formula & symmetry & functional & remark & result \\
\hline
Ba4H4At3I & I4mm, #107 & DFT (r2SCAN) & - & hole mass (harmonic mean over directions) 0.623 m_e \\
BeZn3S3Te & P3m1, #156 & BEEF-vdW & - & hole mass (harmonic mean over directions) 0.287 m_e \\
Na2Mg2PSb & P4mm & TPSS & doubtful & hole mass (harmonic mean over directions) 0.489 m_e \\
InGa5AlP7 & R3m, #160 & DFT (r2SCAN) & - & hole mass (harmonic mean over directions) 0.350 m_e \\
CsHI2 & C2/c, #15 & r²SCAN+rVV10 & - & hole mass (harmonic mean over directions) 1.019 m_e \\
AgCuMgSiSe4 & I-4, #82 & DFT (LDA) & - & hole mass (harmonic mean over directions) 0.244 m_e \\
SnNbAsO6 & P312 & DFT (r2SCAN) & - & hole mass (harmonic mean over directions) 1.507 m_e \\
TiS2Br2 & C2/m, #12 & r²SCAN+D3(BJ) & - & hole mass (harmonic mean over directions) 2.689 m_e; highest zone-centre vibration of the computed cell 592.6 cm⁻¹ \\
Ca6AlGa3As8 & P1, #1 & DFT-PBEsol & - & hole mass (harmonic mean over directions) 0.202 m_e; shear modulus (Hill average) 29.99 GPa; Young's modulus (Hill average) 75.44 GPa; highest zone-centre vibration of the computed cell 341.4 cm⁻¹; energy of mixing from Ca3Al2As4 and Ca3Ga2As4 in the C2/c structure 0.098 meV/atom; Poisson's ratio (Hill average) 0.258 \\
Ca2PtH4 & I4/mmm, #139 & DFT (LDA) & - & hole mass (harmonic mean over directions) 0.384 m_e \\
defect chalcopyrite CdAl2Te4 & I-4 & DFT-PBEsol & - & hole mass (harmonic mean over directions) 0.285 m_e; shear modulus (Hill average) 17.06 GPa; Young's modulus (Hill average) 43.04 GPa; elastic constant C11 44.19 GPa; elastic constant C12 18.93 GPa \\
ZnGeSe2 & P3m1, #156 & DFT (LDA) & - & hole mass (harmonic mean over directions) 0.510 m_e \\
MgCa2S3 & Immm & r²SCAN+SOC & - & hole mass (harmonic mean over directions) 0.566 m_e \\
Sn3SiO8 & R-3, #148 & LAK & - & hole mass (harmonic mean over directions) 2.201 m_e \\
MgCd2ZnO4 & R3m, #160 & mBJ & - & hole mass (harmonic mean over directions) 1.386 m_e \\
ZrSn2S2Se4 & P3m1, #156 & r²SCAN+D3(BJ) & - & hole mass (harmonic mean over directions) 0.616 m_e \\
Na2BaSiTe4 & I-42m, #121 & vdW-DF-C09 & - & hole mass (harmonic mean over directions) 0.697 m_e \\
SrPbMo2O8 & I-4, #82 & DFT-PBEsol & - & hole mass (harmonic mean over directions) 1.972 m_e; shear modulus (Hill average) 29.51 GPa; Young's modulus (Hill average) 78.06 GPa; highest zone-centre vibration of the computed cell 871.6 cm⁻¹; energy of mixing from PbMoO4 and SrMoO4 in the I41/a structure -0.508 meV/atom; Poisson's ratio (Hill average) 0.323 \\
LiLaSn2O6 & R3, #146 & DFT (r2SCAN) & - & hole mass (harmonic mean over directions) 2.000 m_e \\
Ba2In2O5 & P4/mmm & DFT (LDA) & doubtful: the gap is so narrow that the bands may be inverted & hole mass (harmonic mean over directions) 0.725 m_e \\
Li2SiSeS2 & Cc, #9 & DFT (r2SCAN) & doubtful & hole mass (harmonic mean over directions) 1.482 m_e \\
Sr2MgP2 & Cmc2_1, #36 & DFT-PBEsol & - & hole mass (harmonic mean over directions) 0.561 m_e; shear modulus (Hill average) 29.88 GPa; Young's modulus (Hill average) 74.01 GPa; highest zone-centre vibration of the computed cell 327.2 cm⁻¹; Poisson's ratio (Hill average) 0.238; longitudinal speed of sound in a polycrystal 5.118 km/s \\
Cs3KH4S4 & R3m, #160 & DFT-PBEsol & - & hole mass (harmonic mean over directions) 0.998 m_e; shear modulus (Hill average) 3.36 GPa; Young's modulus (Hill average) 9.23 GPa; elastic constant C11 23.27 GPa; elastic constant C12 13.57 GPa; elastic constant C13 8.69 GPa \\
ZnGa2O4 (zinc gallate) & Cmcm, #63 & PBEsol+D3 & - & hole mass (harmonic mean over directions) 1.374 m_e \\
Na3SbS4 (sodium thioantimonate) & P-43m, #215 & LAK & doubtful & hole mass (harmonic mean over directions) 2.732 m_e \\
K6OTe2 & Fm-3m, #225 & r²SCAN+D3(BJ)-ATM & doubtful & hole mass (harmonic mean over directions) 0.790 m_e \\
HfSi2C3 & Imm2, #44 & DFT-PBEsol & - & hole mass (harmonic mean over directions) 0.924 m_e; shear modulus (Hill average) 68.13 GPa; Young's modulus (Hill average) 182.6 GPa; Poisson's ratio (Hill average) 0.340; longitudinal speed of sound in a polycrystal 6.696 km/s \\
Sr2CdS3 & Immm, #71 & r²SCAN+D3(BJ) & doubtful & hole mass (harmonic mean over directions) 0.683 m_e \\
AuBO2 & Cc & DFT (r2SCAN) & doubtful: two programs disagree under PBEsol & hole mass (harmonic mean over directions) 0.615 m_e \\
CdBe4SSe4 & I-4m2, #119 & DFT (r2SCAN) & doubtful & hole mass (harmonic mean over directions) 0.525 m_e \\
Ba3La2Y2O9 & R3, #146 & DFT (r2SCAN) & - & hole mass (harmonic mean over directions) 1.366 m_e; highest zone-centre vibration of the computed cell 628.0 cm⁻¹; energy of mixing from Ba3Y4O9 and Ba3La4O9 in the R3 structure -5.575 meV/atom \\
Cu2ZnCl4 & I-42m & DFT (r2SCAN) & - & hole mass (harmonic mean over directions) 1.970 m_e; shear modulus (Hill average) 9.83 GPa; Young's modulus (Hill average) 26.14 GPa; elastic constant C11 31.61 GPa; elastic constant C12 19.69 GPa \\